CrVS4 (P2/m), -1.5% biaxial strain in the (001) plane by PBE+D3(BJ) → DOS within ~0.4 eV of EF 0.495 states/eV per atom, maximum local spin moment 1.693 μ_B, E_strain 3.713 meV atom⁻¹, avg. in-plane stress (+ = tension) -2.354 GPa
ordered Ta₀.₅Nb₀.₅N (Pm, monoclinic) by DFT-r2SCAN → DOS within ~0.4 eV of EF 0.119 states/eV per atom
LaThW₂B₈ (Amm2, orthorhombic), biaxial ε∥ = +0.75%, (001) plane by r2SCAN+D3(BJ)-ATM+SOC → DOS within ~0.4 eV of EF 0.239 states/eV per atom, E_strain 2.032 meV atom⁻¹, avg. in-plane stress (+ = tension) 3.625 GPa
ordered La₅Ge₁.₅Si₁.₅ (P6̄2m, hexagonal), lattice parameters set to Y₁₀Ge₃Si₃ values by rev-vdW-DF2 → DOS within ~0.4 eV of EF 0.919 states/eV per atom